Simulation summary

At the DFT (r2SCAN) level, filled skutterudite EuFe4P12 shows a formation enthalpy of -0.5 eV per atom.

According to DFT (r2SCAN), potassium bromate (KBrO3) (R3m) has a formation enthalpy of -0.7 eV per atom. In experiments on KBrO3 (R3m), the formation enthalpy is -360.2 kJ/mol, or -0.7466 eV/atom (298 K).